Computed values

| Compound | System | Theory | Remark | Result |
|---|---|---|---|---|
| gaseous 2-C5F8 | name: octafluoro-2-pentyne | ωB97M-V//ωB97X-D3(BJ) | not checked against measurements | anion vertical detachment energy 2.58 eV |
| gaseous PtOF2⁻ | doublet, anion of: difluorooxoplatinum | B2GP-PLYP-D3(BJ)//ωB97X-D3(BJ) | - | electronic energy of the quartet relative to the doublet 0.34 eV |
| gaseous Ti(OH)⁻ | triplet, anion of: hydroxotitanium | r²SCAN-D4//ωB97X-D3(BJ) | the singlet is spin-contaminated, so the true gap is probably about twice this | electronic energy of the singlet relative to the triplet 0.39 eV |
| amorphous InGaZnO4 generated with a cooling rate of 3 K/ps | O atom (bonded to 2 In and 1 Ga; 2.67 Å from the defect) at interstitial H (charge -1; as a hydroxyl; nearest metals Zn at 2.3 Å, Ga at 2.3 Å, In at 2.5 Å, Ga at 2.8 Å and In at 2.8 Å) | DFT (r2SCAN) | not checked against measurements; a learned potential made the glass; it may ionize in a larger cell; metals trap two of the electrons, and in HSE06 such forms are almost never as stable as charge +1; without the cell's charged background, about 0.2 eV higher per unit of positive charge; with the core hole its sign may differ | initial-state O 1s binding-energy shift (relative to its element's mean in the defect-free film) 0.04 eV; initial-state O 1s binding-energy shift (relative to the same atom without the defect) 0.01 eV |
| the gas-phase reaction Ge(NMe2)3(OH) → Ge(NMe2)2(OH) + NMe2 | - | PBE0-D3(BJ) | - | Ge-N distance to the leaving ligand in the reactant 1.829 Å; total Wiberg-Mayer bond order to the leaving ligand 0.81; relaxed force constant of the bond that breaks 315 N/m; Bader charge on the leaving ligand in the reactant -0.55 e; electronic dissociation energy to unrelaxed fragments 312 kJ/mol |
| the gas-phase abstraction RhCl3 + SiCl3 → RhCl2 + SiCl4 | - | collision theory for hard spheres 5 Å across | not checked against measurements; no saddle was found, and the real rate may be far lower; needs a change of spin, so may be far slower | log10 of an upper bound on the rate constant in cm³ molecule⁻¹ s⁻¹ (100 °C, quartet path, high-pressure limit) -9.6; log10 of an upper bound on the rate constant in cm³ molecule⁻¹ s⁻¹ (200 °C, quartet path, high-pressure limit) -9.6; log10 of an upper bound on the rate constant in cm³ molecule⁻¹ s⁻¹ (300 °C, quartet path, high-pressure limit) -9.5; log10 of an upper bound on the rate constant in cm³ molecule⁻¹ s⁻¹ (400 °C, quartet path, high-pressure limit) -9.5 |
| Si(110) slab with one H adsorbed on each Si atom of the top layer | reaction Si-H* + SiHCl3 → Si-Cl* + SiH2Cl2, 1.25 nm² surface unit cell, gas-phase pressure of 10 Pa | transition-state theory on HSE06-D3(BJ)//r²SCAN+rVV10 | not checked against measurements | log10 of the rate constant of desorption of the gaseous product in s⁻¹ (250 °C) 12.8 |
| bare Ru(0001) versus methylated amorphous SiO2 (a model of SiOCH), with 2.8 Si-CH3 and 1.4 OH per nm² | initial uptake of bis(ethylcyclopentadienyl)ruthenium after the inhibitor thiophene (100 Pa; a full layer wherever it stays), precursor at 10 Pa | transition-state theory on rev-vdW-DF2//r²SCAN+rVV10 (no better than guessing on published processes) | this method missed its lab check on sticking probabilities; first steps on ideal surfaces, not a film's selectivity; one patch of a glass that a learned potential made; the limits are for a further step that takes 1 s or no time; the slab may have a lower form; this approach missed its lab check on selectivity; uptake on Ru(0001) is rough; uptake on SiOCH may be too high | lower limit of log10 of the uptake rate on Ru(0001) over that on SiOCH (150 °C) 14.0; upper limit of log10 of the uptake rate on Ru(0001) over that on SiOCH (150 °C) 16.9 |
| intergranular diffusion of Ge along the Σ9 (221)[1-10] symmetric tilt boundary in fcc Au | - | RPBE | the same calculation in r2SCAN missed its lab check | migration barrier of the pair of substitutional Ge and a vacancy on Au sites (along [1-10]) 0.34 eV; migration barrier of the pair of substitutional Ge and a vacancy on Au sites (along [11-4]) 0.41 eV; migration barrier of the Ge interstitial or interstitialcy (along [1-10]) 0.33 eV |
| an extra Al atom in borosilicate glass with four B to 15 Si | Fermi level at mid-gap | DFT (r2SCAN) | not checked against measurements; the glass is a bond-switching model | most stable charge state 1 e |
| amorphous SiO2 surface with an OH density of 4.1 nm⁻² | reaction O-H* + MoCl5 → O-MoCl4* + HCl at a full inhibitor layer of (3-aminopropyl)triethoxysilane (bound by APTES + H* → SiC7H18NO2* + C2H6O; 1.4 per nm²), less one molecule per cell,, in-plane cell area 1.45 nm² | r²SCAN+rVV10 | not checked against measurements; an unconfirmed saddle; one patch of a glass that a learned potential made; the slab has a lower form | transition-state energy (relative to the separated reactants) -0.37 eV; activation barrier (from the adsorbed state) 1.11 eV; shift of the transition-state energy by the inhibitor (inhibited less uninhibited surface, each at its best site) 0.04 eV |
| an isolated pair of neutral F and Sn atoms | lowest electronic state found | scalar-relativistic r²SCAN | - | energy of the next electron configuration found above the lowest (0.4 Å apart) 0.16 eV; energy of the next electron configuration found above the lowest (0.45 Å apart) 0.58 eV; energy of the next electron configuration found above the lowest (0.5 Å apart) 0.01 eV; energy of the next electron configuration found above the lowest (0.6 Å apart) 0.44 eV; energy of the next electron configuration found above the lowest (0.7 Å apart) 0.73 eV; energy of the next electron configuration found above the lowest (0.8 Å apart) 0.60 eV |